Computed values

r2SCAN predicts that rhombohedral Ag9Ca2Ba (R-3m, no. 166) has an interband imaginary permittivity ε″ at 0.5 eV of 134, an interband imaginary permittivity ε″ at 0.75 eV of 73, an interband imaginary permittivity ε″ at 1 eV of 35, an interband imaginary permittivity ε″ at 1.25 eV of 22, an interband imaginary permittivity ε″ at 1.5 eV of 12 and an interband imaginary permittivity ε″ at 2 eV of 5.7.

r2SCAN gives YZr3Rh4 (R-3m) an interband imaginary permittivity ε″ at 3 eV of 12 and an interband imaginary permittivity ε″ at 5 eV of 12.